DFT results

Within EAM (force field), TiW6 (R-3) is found to have a GH of 135.0 GPa, a modulus of elasticity (Hill average) of 345.4 GPa, an elastic stiffness coefficient c11 of 446.7 GPa, an elastic stiffness coefficient c12 of 169.6 GPa, an elastic stiffness coefficient c13 of 163.6 GPa and an elastic stiffness coefficient c33 of 462.7 GPa.

Within PET-OMat-S (machine-learned potential), Pd3Ni3GeSi2 (P-62m) is found to have a GH of 53.06 GPa, a modulus of elasticity (Hill average) of 144.4 GPa, an elastic stiffness coefficient c11 of 248.1 GPa, an elastic stiffness coefficient c12 of 132.4 GPa, an elastic stiffness coefficient c13 of 157.2 GPa and an elastic stiffness coefficient c33 of 183.6 GPa.

Within PET-OMat-S (machine-learned potential), Ti6CrMnIr4 (Amm2) is found to have a GH of 95.74 GPa, a modulus of elasticity (Hill average) of 248.7 GPa, an ω_max(Γ) of the simulation cell of 367.3 cm⁻¹, an enthalpy of mixing ΔH_mix from the Cmmm end members Ti6CrMn5 and Ti6CrIr5 of -73.32 meV/atom, a νH of 0.299 and a polycrystalline longitudinal sound velocity of 5.482 km s⁻¹.

Within SevenNet-0 (machine-learned potential), Zr4HfWPd2Si8 (Cm) (remark: doubtful: it relaxed to a cell whose proportions differ from the given one's by over 8%) is found to have a GH of 37.62 GPa, a modulus of elasticity (Hill average) of 104.0 GPa, an ω_max(Γ) of the simulation cell of 382.9 cm⁻¹, a νH of 0.382, a polycrystalline longitudinal sound velocity of 5.156 km s⁻¹ and a transverse wave speed cT in a polycrystalline solid of 2.256 km s⁻¹.

Within PET-MAD-S 1.6 (machine-learned potential), InSnSb (R3m) is found to have a GH of 13.45 GPa, a modulus of elasticity (Hill average) of 34.97 GPa, an elastic stiffness coefficient c11 of 49.78 GPa, an elastic stiffness coefficient c12 of 21.84 GPa, an elastic stiffness coefficient c13 of 20.63 GPa and an elastic stiffness coefficient c33 of 38.72 GPa.

VTiSi4 (F222) was studied in SevenNet-l3i5 (machine-learned potential), where its GH equals 67.07 GPa, its modulus of elasticity (Hill average) equals 174.7 GPa, its νH equals 0.302, its polycrystalline longitudinal sound velocity equals 7.338 km s⁻¹, its transverse wave speed cT in a polycrystalline solid equals 3.905 km s⁻¹ and its elastic Debye temperature θD equals 548.5 K.

IrGeSe (P2_1) was studied in PET-OMAD-S (machine-learned potential), where its GH equals 84.25 GPa, its modulus of elasticity (Hill average) equals 211.6 GPa, its νH equals 0.256, its polycrystalline longitudinal sound velocity equals 4.887 km s⁻¹, its transverse wave speed cT in a polycrystalline solid equals 2.800 km s⁻¹ and its elastic Debye temperature θD equals 355.3 K.

HgZn2SeTe2 (Pm) was studied in PET-OMAD-S (machine-learned potential), where its GH equals 18.82 GPa, its modulus of elasticity (Hill average) equals 50.03 GPa and its νH equals 0.330.